[HSE06 ΔSCF on r²SCAN+rVV10 geometries] Si0.5Ge0.5(100), with OH on each dimer's Si and H on its Ge, on alternate sides of the row, O atom (in Cl2HMoO2; bonded to Mo; accepting an H bond from O) of reacted MoO2Cl2 (split into Cl2MoO (on Ge and H) and O (on Ge and Si)), coverage 0.82 per nm² (remark: not checked against measurements; one random arrangement of the alloy; other products may be lower; less sure, as electrons probably drifted into a level that the hole pulls down): O 1s core-level shift (CLS) from the line of O bound to Mo in gas-phase MoO₂Cl₂ = -2.86 eV
[HSE06 ΔSCF on r²SCAN geometries] corundum (aluminum(III) oxide), vanadium on the aluminum site, charge +2, atom: O with 1 V at 1.77 Å and 3 Al at 1.93 to 2.13 Å, 1.8 Å from the defect (remark: such values missed their lab check): O 1s XPS chemical shift relative to the defect-free host = 1.43 eV
[RPBE ΔSCF on r²SCAN+rVV10 geometries] bare, unpassivated (110) NiAl, O atom (bonded to H and C, and to Al of the surface) of intact adsorbed CF3COOH, θ = 1.08 nm⁻² (remark: not checked against measurements): O 1s BE shift (adsorbate-free surface WF added, ref. O bound to H and C in CF₃COOH gas) = -3.65 eV
[LAK ΔSCF on r²SCAN geometries] non-crystalline InGaZnO₄ formed by cooling at 270 kelvin per picosecond, O atom (neighbours Ga at 1.89 Å (which has 4 O), Zn at 2.00 Å (3 O), In at 2.10 Å (6 O); 3.55 Å from the defect) at an O vacancy holding one H (charge -1; as H on metal; the missing O was bonded to 2 In and 2 Zn; nearest metals Zn at 1.8 Å, In at 2.1 Å, Zn at 2.1 Å, In at 2.4 Å and Ga at 3.3 Å) (remark: not checked against measurements; a learned potential made the glass; it may ionize in a larger cell; metals trap two of the electrons, and in HSE06 such forms are almost never as stable as charge +1; without the cell's charged background, about 0.2 eV higher per unit of positive charge): ΔBE(O 1s) relative to the O mean in the defect-free film = -1.15 eV
[r²SCAN ΔSCF on r²SCAN+rVV10 geometries] clean Co(0001) surface, O atom (bonded to O, and to Co of the surface) of intact adsorbed O2, θ = 1.19 nm⁻² (remark: not checked against measurements; at best metastable, as a reacted form is lower): ΔBE(O 1s) vs. O bonded to 2 H in gas-phase H₂O, after adding the work function Φ of the adsorbate-free surface = -4.95 eV, initial-state component of the O 1s XPS chemical shift with respect to O coordinated by 2 H in gaseous H₂O, after addition of the adsorbate-free substrate's work function = 1.67 eV, screening contribution ΔE_scr to the O 1s XPS shift from O with 2 H nearest neighbours in H₂O vapour, after adding the surface's pre-adsorption work function = -6.62 eV
[LAK ΔSCF on r²SCAN geometries] a-InGaZnO (In:Ga:Zn = 5:1:6), O atom (neighbours In at 2.11 Å (which has 5 O), In at 2.17 Å (5 O), In at 2.20 Å (5 O); 2.7 Å from the defect) at interstitial H (charge -1; as H on metal; nearest metals Zn at 1.7 Å, In at 2.0 Å, In at 2.8 Å, In at 3.0 Å and Zn at 3.1 Å) (remark: not checked against measurements; a learned potential made the glass; usually not the lowest form at this charge; without the cell's charged background, about 0.2 eV higher per unit of positive charge): ΔBE(O 1s) relative to the O mean in the defect-free film = -0.79 eV
[PBEsol ΔSCF on r²SCAN geometries] monoclinic hafnium zirconate (Pc), oxygen monovacancy complexed with magnesium on the hafnium site (VO–MgHf), polar orthorhombic phase, Hf and Zr in alternate (001) planes, charge 0, on the O site with 2 Hf at 2.04 to 2.13 Å and 1 Zr at 2.17 Å, atom: O with 2 Zr at 2.09 to 2.22 Å, 1 Mg at 2.12 Å and 1 Hf at 2.15 Å, 2.1 Å from the defect (remark: such values missed their lab check): O 1s binding energy shift with respect to the corresponding site in the pristine bulk = -0.43 eV, O 1s binding energy minus its site-averaged value in the defect-free lattice = -0.20 eV
[HSE06 ΔSCF on r²SCAN+rVV10 geometries] amorphous SiO₂ surface at a coverage of 4.1 OH per nm², O atom (in a molecule with no bond to the surface; bonded to H and C; accepting an H bond from O, donating an H bond to O) of intact adsorbed BuOH, θ = 0.69 nm⁻² (remark: not checked against measurements; one small patch, and a learned potential made the glass; the surface is metastable, as it has a lower form): core-level O 1s binding-energy shift (relative to O bonded to H and C in gaseous BuOH) = -0.19 eV
[PBEsol ΔSCF on r²SCAN geometries] TiN(001)/m-ZrO₂(010)/TiN(001) stack with 5.5 extra O atoms per nm², O atom (bonded to 1 Ti at 1.98 Å and 2 Zr at 2.08 to 2.17 Å; 0.9 Å from the defect's centre; 2.0 Å into the monoclinic ZrO2(010) from the electrode's outer plane) at an O vacancy (2.0 Å into the monoclinic ZrO2(010) from the electrode's outer plane) in a stack (remark: atoms' shifts narrowly missed their lab check; one small model of the interface; includes a wider rearrangement of the stack; atoms move off their sites; the defect has rebonded away from its first site; the shift's zero is unsure by a few tenths of an eV): O 1s binding energy shift referenced to the average in defect-free monoclinic ZrO₂(010) at 3–5.5 Å from the metal = -0.23 eV, O 1s core-level shift in the initial-state approximation, referenced to the average over sites 3–5.5 Å from the metal in defect-free m-ZrO₂(010) = 0.09 eV, final-state contribution to the O 1s core-level shift relative to the average line 3 to 5.5 Å from the metal in defect-free monoclinic ZrO₂(010) = -0.32 eV
[HSE06 ΔSCF] SiO₂ on 4H-SiC(0001) and (000-1), O atom (bonded to 1 H at 0.98 Å and 2 Si at 1.76 Å; 4.2 Å from the defect's centre; 4.3 Å into the amorphous SiO2 from the interface at the Si face (0001) of 4H-SiC) at an O vacancy (charge +2; 3.8 Å into the amorphous SiO2 from the interface at the C face (000-1) of 4H-SiC) in a stack (remark: atoms' shifts narrowly missed their lab check; one small model of the interface; atoms move off their sites; not converged with the cell's size): O 1s binding energy shift with respect to the same atom without the defect = 4.36 eV
[r²SCAN ΔSCF] a-InGaZnO (In:Ga:Zn = 4:2:3), O atom (neighbours Zn at 1.88 Å (which has 4 O), In at 2.12 Å (6 O), In at 2.17 Å (6 O), In at 2.60 Å (5 O); 2.65 Å from the defect) at interstitial H (charge -1; as H on metal; nearest metals In at 1.9 Å, In at 1.9 Å, Zn at 3.5 Å, Zn at 3.5 Å and In at 3.6 Å) (remark: not checked against measurements; a learned potential made the glass; usually not the lowest form at this charge; includes a lasting rearrangement of the glass; without the cell's charged background, about 0.2 eV higher per unit of positive charge): ΔBE(O 1s) relative to the O mean in the defect-free film = -0.71 eV
[r²SCAN ΔSCF] a-InGaZnO (In:Ga:Zn = 4:1:1), O atom (neighbours In at 2.03 Å (which has 4 O), In at 2.14 Å (4 O), In at 2.17 Å (6 O); 2.0 Å from the defect) at an O vacancy (charge +2; the missing O was bonded to 4 In; nearest metals In at 2.2 Å, In at 2.2 Å, In at 2.7 Å, In at 3.4 Å and In at 3.7 Å) (remark: not checked against measurements; a learned potential made the glass; includes a lasting rearrangement of the glass; without the cell's charged background, about 0.2 eV higher per unit of positive charge): ΔBE(O 1s) relative to the O mean in the defect-free film = 0.19 eV
[PBEsol ΔSCF on r²SCAN+rVV10 geometries] clean Mo(110) surface, O atom (bonded to C and Si, and to Mo of the surface) of intact adsorbed SiMe3(OMe), θ = 0.89 nm⁻² (remark: not checked against measurements): core-level O 1s binding-energy shift (relative to O bonded to C and Si in gaseous SiMe3(OMe), after adding the adsorbate-free surface's work function) = 0.12 eV
[RPBE ΔSCF on r²SCAN+rVV10 geometries] structurally distorted (100)-oriented cubic TaN with a bare surface, O atom (in C5H7O; bonded to C, and to Ta of the surface) of reacted acetylacetone (enol) (split into C5H7O (on Ta) and OH (on Ta)), θ = 0.65 nm⁻² (remark: not checked against measurements; the thin slab distorts; the surface is metastable, as it has a lower form; the slab is probably too thin, so it may be 0.4 eV off; other products may be lower): core-level O 1s binding-energy shift (relative to O bonded to C in gaseous Hacac, after adding the adsorbate-free surface's work function) = -2.47 eV
[LAK ΔSCF on r²SCAN geometries] amorphous In-Ga-O with In:Ga = 3:1, O atom (neighbours Ga at 1.98 Å (which has 4 O), In at 2.18 Å (5 O), In at 2.27 Å (4 O), In at 2.53 Å (6 O); 2.58 Å from the defect) at an O vacancy holding one H (charge +1; as H on metal; the missing O was bonded to 1 In and 2 Ga; nearest metals Ga at 2.1 Å, In at 2.3 Å, Ga at 2.7 Å, Ga at 3.3 Å and In at 3.5 Å) (remark: not checked against measurements; a learned potential made the glass; without the cell's charged background, about 0.2 eV higher per unit of positive charge): ΔBE(O 1s) relative to the O mean in the defect-free film = -0.17 eV
[r²SCAN ΔSCF on HSE06 geometries] Al2O3 on Si(001), O atom (bonded to 1 Si at 1.63 Å and 1 Al at 1.73 Å with an angle of 161°; 3.3 Å from the defect's centre; 1.2 Å into the amorphous Al2O3 from the interface) at a Si dangling bond (backed by three Si) (charge -1; 0.2 Å into the Si from the interface) in a stack (remark: atoms' shifts narrowly missed their lab check; one small model of the interface): O 1s binding energy shift with respect to the same atom without the defect = -0.52 eV
[PBEsol ΔSCF on HSE06 geometries] Al2O3/SiO2 on Si(001), O atom (bonded to 3 Al at 1.76 to 1.88 Å; 3.8 Å into the amorphous Al2O3 from the SiO2/Al2O3 interface nearest the channel's lower face) in a stack (remark: atoms' shifts narrowly missed their lab check; one small model of the interface; includes this model's interface dipole): O 1s BE shift (vs. mean line inside the a-SiO₂ on top of the channel) = -0.95 eV, O 1s ΔBE (initial-state part, ref. mean BE inside a-SiO₂ on the top side of the channel) = -0.61 eV, screening term in ΔEB(O 1s), with zero at the interior mean of the a-SiO₂ film on the top surface of the channel = -0.34 eV
[PBEsol ΔSCF on r²SCAN geometries] gallium mononitride, tin on the gallium site complexed with oxygen on the nitrogen site (SnGa–ON), charge 0, atom: O with 3 Ga at 1.89 to 1.91 Å, part of the defect (remark: such values missed their lab check): O 1s XPS chemical shift vs. O on the N site (q = +1) = -1.87 eV
[HSE06 ΔSCF on r²SCAN geometries] monoclinic HfO2 (P21/c), Zr on Hf's site next to interstitial O, charge -2, atom: O with 1 Zr at 2.08 Å, 2 Hf at 2.11 to 2.17 Å and 6 O at 2.34 to 2.70 Å, part of the defect (remark: such values missed their lab check): O 1s binding energy minus its site-averaged value in the defect-free lattice = -1.57 eV
[PBEsol ΔSCF on r²SCAN+rVV10 geometries] a-Si₃N₄ surface at coverages of 4.3 nm⁻² for NH₂ and 4.3 nm⁻² for NH, O atom (in C6MoO6; bonded to C; 5.1 Å above the adsorbate-free surface's top heavy atom) of reacted Mo(CO)6 (turned into C6H2MoNO6 (with NH2 from the slab, on Si)), θ = 0.86 nm⁻² (remark: not checked against measurements; one small patch, and a learned potential made the glass; the surface is metastable, as it has a lower form; other products may be lower): core-level O 1s binding-energy shift (relative to O bonded to C in gaseous hexacarbonylmolybdenum) = -3.01 eV
[r²SCAN ΔSCF on r²SCAN+rVV10 geometries] (0001) surface of ruthenium with every fcc hollow occupied by one hydrogen atom, O atom (in C4H9O; bonded to C, and to 3 Ru of the surface) of reacted butanal (turned into C4H9O (with H from the slab, on Ru)), θ = 0.99 nm⁻² (remark: not checked against measurements; other products may be lower): core-level O 1s binding-energy shift (relative to O bonded to C in gaseous butanal, after adding the adsorbate-free surface's work function) = -1.98 eV, initial-state part of the O 1s shift (relative to O bonded to C in gaseous butanal, after adding the adsorbate-free surface's work function) = 2.14 eV, final-state (screening) part of the O 1s shift (relative to O bonded to C in gaseous butanal, after adding the adsorbate-free surface's work function) = -4.12 eV
[r²SCAN ΔSCF] a-InGaZnO (In:Ga:Zn = 3:1:1), O atom (neighbours In at 2.06 Å (which has 5 O), In at 2.09 Å (5 O), In at 2.15 Å (5 O)), no defects, quench #1 (remark: not checked against measurements; a learned potential made the glass): ΔBE(O 1s) relative to the O mean in the defect-free film = -0.06 eV
[LAK ΔSCF on r²SCAN geometries] a-InGaZnO (In:Ga:Zn = 1:1:2), O atom (neighbours Zn at 1.83 Å (which has 3 O), Ga at 1.85 Å (4 O), Zn at 1.95 Å (5 O); 3.48 Å from the defect) at an O vacancy (charge +2; the missing O was bonded to 1 Ga and 2 Zn; nearest metals Zn at 2.4 Å, Zn at 2.5 Å, Ga at 3.0 Å, Zn at 3.6 Å and Zn at 3.6 Å) (remark: not checked against measurements; a learned potential made the glass; without the cell's charged background, about 0.2 eV higher per unit of positive charge): ΔBE(O 1s) relative to the O mean in the defect-free film = -0.08 eV
[PBEsol ΔSCF on HSE06 geometries] SiO₂/Si(001) (model 2), O atom (bonded to 2 Si at 1.62 Å with an angle of 132°; 3.2 Å from the defect's centre; 4.8 Å into the amorphous SiO2 from the interface) at interstitial H (charge -1; 3.8 Å into the amorphous SiO2 from the interface) in a stack (remark: atoms' shifts narrowly missed their lab check; one small model of the interface): O 1s binding energy shift with respect to the same atom without the defect = -0.47 eV, initial-state contribution to the O 1s core-level shift relative to the same atom without the defect = -0.47 eV, final-state relaxation contribution to the O 1s BE shift vs. the same atom with no defect = 0.00 eV
[r²SCAN ΔSCF on HSE06 geometries] Si₄O₅N₂ on (001)-oriented Si, O atom (bonded to 2 Si at 1.64 Å with an angle of 176°; 1.0 Å from the defect's centre; 1.0 Å into the Si from the interface) at a Si vacancy (charge -2; 0.6 Å into the Si from the interface) in a stack (remark: atoms' shifts narrowly missed their lab check; one small model of the interface; atoms move off their sites): O 1s binding energy shift with respect to the same atom without the defect = -1.31 eV
[RPBE ΔSCF on r²SCAN+rVV10 geometries] clean W(110) surface, O atom (bonded to 3 W of the surface; one of 4 alike) of reacted RuO4 (split into Ru (on W) and 4 × O (on W)), θ = 0.88 nm⁻² (remark: not checked against measurements; other products may be lower): O 1s binding energy shift relative to O bonded to Ru in gas-phase RuO₄ (work function of the adsorbate-free surface added) = -3.96 eV
[LAK ΔSCF on r²SCAN geometries] (010)-oriented monoclinic HfO₂ between two (001)-oriented TiN electrodes, O atom (bonded to 1 Ti at 2.25 Å and 4 Hf at 2.27 to 2.50 Å; 2.2 Å into the monoclinic HfO2(010) from the electrode's outer plane) in a stack (remark: atoms' shifts narrowly missed their lab check; one small model of the interface; the stack has a lower, rebuilt form; the shift's zero is unsure by a few tenths of an eV): EB − ⟨EB⟩ for O 1s (average taken in monoclinic HfO₂(010), 3–5.5 Å from the metal) = 0.07 eV
[HSE06 ΔSCF on r²SCAN geometries] amorphous In-Zn-O with In:Zn = 1:3, O atom (neighbours Zn at 1.96 Å (which has 4 O), Zn at 1.98 Å (4 O), In at 2.06 Å (5 O), Zn at 2.34 Å (5 O)), no defects, quench #4 (remark: not checked against measurements; a learned potential made the glass): ΔBE(O 1s) relative to the O mean in the defect-free film = -0.02 eV
[r²SCAN ΔSCF] amorphous In-Ga-Zn oxide (In:Ga:Zn = 1:3:6), hydroxyl's O at interstitial H (charge -1; with two electrons trapped on metals) (remark: a learned potential made the glass; without the cell's charged background, about 0.2 eV higher per unit of positive charge; some sites may ionize in a larger cell; some sites include a lasting rearrangement of the glass; most sites are probably less stable than at charge +1): O 1s BE shift vs. the defect-free film's O mean (average of 16 sites) = 1.11 eV, O 1s binding energy minus its mean over O atoms in the defect-free film, lowest of 16 sites = -0.05 eV, maximum ΔEB(O 1s) over 16 sites, referenced to the mean for O in the defect-free film = 2.10 eV, site-averaged oxygen 1s core-electron binding energy shift (ΔCEBE) for the 6 sites bonded to 1 gallium and 2 zinc atoms, relative to the oxygen mean in the defect-free film = 1.41 eV, O 1s BE shift vs. the defect-free film's O mean (average of the 3 sites with 2 Zn as bonded neighbors) = 0.53 eV
[LAK ΔSCF on r²SCAN geometries] a-InGaZnO (In:Ga:Zn = 1:3:2), O atom (of those within 4 Å) whose 1s level changes most at interstitial H (charge -1) (remark: not checked against measurements; a learned potential made the glass; without the cell's charged background, about 0.2 eV higher per unit of positive charge; some sites aren't minima in HSE06; some sites include a lasting rearrangement of the glass; most sites probably have a lower form): O 1s BE shift vs. the defect-free film's O mean (average of 20 sites) = -0.25 eV, O 1s binding energy minus its mean over O atoms in the defect-free film, lowest of 20 sites = -1.10 eV, maximum ΔEB(O 1s) over 20 sites, referenced to the mean for O in the defect-free film = 0.31 eV, site-averaged oxygen 1s core-electron binding energy shift (ΔCEBE) for the 7 sites bonded to 2 gallium and 1 zinc atoms, relative to the oxygen mean in the defect-free film = -0.02 eV, ΔEB(O 1s) relative to the O average in the defect-free film (mean of the 4 sites coordinated to 1 In, 1 Ga and 1 Zn) = -0.59 eV, ΔEB(O 1s) relative to the O average in the defect-free film (mean of the 3 sites coordinated to 1 In, 1 Ga and 2 Zn) = -0.42 eV
[r²SCAN ΔSCF on r²SCAN+rVV10 geometries] clean Cu(111) surface, O atom (bonded to C; O-C 1.17 Å; one of 2 alike) of intact adsorbed tricarbonyl(1,3-cyclohexadiene)ruthenium, θ = 1.14 nm⁻² (remark: not checked against measurements; at best metastable, as a reacted form is lower): core-level O 1s binding-energy shift (relative to O bonded to C in gaseous Ru(chd)(CO)3, after adding the adsorbate-free surface's work function) = -2.56 eV, initial-state part of the O 1s shift (relative to O bonded to C in gaseous Ru(chd)(CO)3, after adding the adsorbate-free surface's work function) = 0.42 eV, final-state (screening) part of the O 1s shift (relative to O bonded to C in gaseous Ru(chd)(CO)3, after adding the adsorbate-free surface's work function) = -2.98 eV
[RPBE ΔSCF on r²SCAN+rVV10 geometries] Ir(111), with a quarter layer of O in fcc hollows (2×2), O atom (bonded to H and C, and to Ir of the surface) of intact adsorbed CF3COOH, coverage 0.98 per nm² (remark: not checked against measurements; at best metastable, as a reacted form is lower; a bond of the surface opens): O 1s BE shift (adsorbate-free surface WF added, ref. O bound to H and C in CF₃COOH gas) = -4.23 eV